{"compound": "Ruddlesden-Popper Ba2SnO4", "space_group": "I4/mmm", "system": "+3% shear strain between [001] and [100]", "method": "r2SCAN", "lowest Γ-point phonon frequency excluding acoustic modes (imaginary reported as negative) [cm⁻¹]": 90.48}
{"compound": "Zn2OS", "space_group": "I-42d", "method": "r2SCAN", "CBM effective mass [m₀]": 0.18}
{"compound": "CsCl-type ScCo", "method": "r²SCAN+rVV10", "magnetic moment per atom [μB/atom]": 0.13}
{"compound": "LuS2", "space_group": "#12", "method": "PBEsol", "remark": "without LO-TO splitting", "highest phonon wavenumber at q = 0 (without LO–TO splitting) [cm⁻¹]": 509}
{"compound": "Ru2Co2Ni", "space_group": "#10", "system": "(001) in-plane biaxial strain of -3%, no out-of-plane cell relaxation", "method": "r2SCAN", "average nearest-neighbor distance [Å]": 2.465, "minimum first-shell coordination distance d_min of Co [Å]": 2.411, "distance from Co to its farthest first-shell neighbor [Å]": 2.605}
{"compound": "A15 Cr3Si", "method": "PBEsol", "lowest Γ-point phonon frequency excluding acoustic modes (imaginary reported as negative) [cm⁻¹]": 218.4}
{"compound": "SrZn2PtGe", "space_group": "#107", "system": "using the SrMg2PtGe cell parameters", "method": "SG4", "calculated energy band gap [eV]": 0.00}
{"compound": "TiRuW2N4", "space_group": "#38", "method": "HSE06", "calculated energy band gap [eV]": 0.00}
{"compound": "CuAgZnSnS4", "space_group": "#82", "method": "PBEsol", "cell volume per atom [Å³ per atom]": 20.8}
{"compound": "ordered Sc0.5In0.5N", "space_group": "#160", "system": "-0.5% equibiaxial strain in (0001)", "method": "r2SCAN", "remark": "without LO-TO splitting", "highest phonon wavenumber at q = 0 (without LO–TO splitting) [cm⁻¹]": 598}
{"compound": "BaLa2Se3", "space_group": "P-3m1", "system": "+1.2% shear strain between [11-20] and [0001]", "method": "revTPSS", "calculated energy band gap [eV]": 0.00}
{"compound": "Pb4SSe2Te", "space_group": "#123", "method": "PBEsol", "c44 [GPa]": 15.47, "Poisson's ratio νH in the Hill approximation": 0.270, "vL (polycrystal) [km/s]": 3.301, "polycrystalline shear wave velocity [km/s]": 1.853, "elastic Debye temperature θD [K]": 199.8}
{"compound": "Ba2SrPbSe4", "space_group": "#10", "system": "(001) in-plane biaxial strain of +2.25%, no out-of-plane cell relaxation", "method": "MS2", "calculated energy band gap [eV]": 2.37}
{"compound": "CaScTaPt2", "space_group": "#119", "method": "HSE06", "DOS near EF (about ±0.2 eV) [states/eV per atom]": 0.377}
{"compound": "Ba4GeP", "space_group": "#123", "method": "r2SCAN", "unit-cell parameter a [Å]": 5.558, "lattice constant c [Å]": 7.838, "calculated density [g cm⁻³]": 4.479, "average nearest-neighbor distance [Å]": 3.381, "minimum first-shell coordination distance d_min of P [Å]": 3.371, "distance from P to its farthest first-shell neighbor [Å]": 3.371}
{"compound": "ScFeGa5", "space_group": "P4/mmm", "method": "PBEsol+DMFT", "maximum dynamically screened moment of a d shell in the paramagnetic state [μB]": 0.317, "largest instantaneous d-shell moment m_inst [μB]": 1.720, "quasiparticle mass enhancement": 1.269}
{"compound": "Rb2CaI3Cl", "space_group": "#71", "method": "SevenNet-l3i5 (machine-learned potential)", "enthalpy of formation [eV per atom]": -1.80}
{"compound": "Mg2LaHgP3", "space_group": "#194", "system": "uniaxial [11-20] strain of +2.4%", "method": "PBEsol", "remark": "doubtful: differences from other cells or methods may come from unequal k-meshes, smearings or other settings", "lowest Γ-point phonon frequency excluding acoustic modes (imaginary reported as negative) [cm⁻¹]": 19.00}
{"compound": "ordered Zr0.75Hf0.25O2", "space_group": "#121", "method": "GLLB-SC", "calculated energy band gap [eV]": 7.31}
{"compound": "Ti2TaMoNb2C6", "space_group": "#5", "system": "(001) in-plane biaxial strain of -1.5%, no out-of-plane cell relaxation", "method": "PBEsol", "remark": "without LO-TO splitting", "highest phonon wavenumber at q = 0 (without LO–TO splitting) [cm⁻¹]": 740}
{"compound": "InAl2P2Sb", "space_group": "#119", "method": "BEEF-vdW", "remark": "without LO-TO splitting", "highest phonon wavenumber at q = 0 (without LO–TO splitting) [cm⁻¹]": 390}
{"compound": "SrSn2Br5Cl", "space_group": "#8", "method": "r2SCAN", "calculated minimum direct energy gap [eV]": 2.932}
{"compound": "MgLaIr2Ge2", "space_group": "#164", "method": "TM", "DOS near EF (about ±0.2 eV) [states/eV per atom]": 0.501}
{"compound": "Cu2InGaSe4", "space_group": "#82", "method": "HSE06", "calculated energy band gap [eV]": 2.21}